Computed values

MoOBr3 adsorbed on the Mo (321) facet was studied in detailed balance with unit sticking on optB88-vdW//rev-vdW-DF2 (remark: the same calculation in rev-vdW-DF2 missed its lab check on binding energies; some starts fell apart, so it may be short-lived), where its log₁₀ of the desorption rate coefficient in s⁻¹ at 200 °C equals -51.6, its log₁₀ of the desorption rate coefficient in s⁻¹ at 300 °C equals -39.3 and its log₁₀ of the desorption rate coefficient in s⁻¹ at 400 °C equals -30.7.